Calculated properties

## Cd6BeCoCr16S32 (R3m)
DFT-r2SCAN results
density: 4.11 g/cm³
energy above the lowest-energy combination of other phases: 8 meV atom⁻¹
cohesive energy: 3.96 eV/atom

## ordered K0.5Na0.5TcO3 (201) surface (No. 123)
DFT-r2SCAN results
E_surf: 0.94 J/m^2

## La9 Ni5 O19 (No. 42)
r2SCAN+U results
maximum on-site magnetic moment: 1.61 μ_B
magnetisation μ_0M: 0.00 T
magnetic energy difference ΔE = E_other − E_FM (lowest-energy other order): -5 meV per magnetic atom

## Al1 Fe1 Mo2 Na2 O10 (No. 2)
r2SCAN+U results
maximum on-site magnetic moment: 3.97 μ_B
magnetisation μ_0M: 0.00 T
magnetic energy difference ΔE = E_other − E_FM (lowest-energy other order): -4 meV per magnetic atom

## ZnScInSe4 (C2/c)
r2SCAN+rVV10 results
calculated smallest valence-to-conduction band separation at the same k-point: 1.30 eV

## Cs1 I1 Te3 (No. 129)
DFT-r2SCAN results
density: 4.53 g/cm³
energy above the lowest-energy combination of other phases: 206 meV atom⁻¹
cohesive energy: 2.26 eV/atom
density of states at the Fermi level: 0.13 per eV per atom

## Ca1 Hf5 Pd1 (No. 12)
DFT-r2SCAN results
volume per atom: 23.0 Å³/atom

## Fe2 O6 Ru1 (No. 60)
r2SCAN+U results
volume per atom: 10.3 Å³/atom

## AlVO2(BO3) (Cc)
r2SCAN+U results
remark: the magnetic order is undecided
magnetization M: 0.12 Bohr magnetons per atom

## Ag1 Co1 Ge2 Sn1 (No. 13)
DFT-r2SCAN results
volume per atom: 17.6 Å³/atom

## In3 N4 Y1 (No. 36)
DFT-r2SCAN results
density: 6.27 g/cm³
energy above the lowest-energy combination of other phases: 72 meV atom⁻¹
cohesive energy: 4.30 eV/atom

## Na2NiSiO4 (P2/m)
DFT-r2SCAN results
maximum on-site magnetic moment: 1.61 μ_B
magnetisation μ_0M: 0.00 T
magnetic energy difference ΔE = E_other − E_FM (lowest-energy other order): -10 meV per magnetic atom